With r²SCAN with HSE06 band edges, we obtain for P on Y's site in rhombohedral YOF (space group R-3m) (in the growth that favours it most, with chemical potentials relative to the elements of 0 eV for P and -3.99 eV for Y) (remark: not checked against measurements) a defect formation energy ΔHD,q (q = -1, EF = EV) of 8.36 eV and a defect formation energy ΔHD,q (q = -2, EF = EV) of 13.32 eV.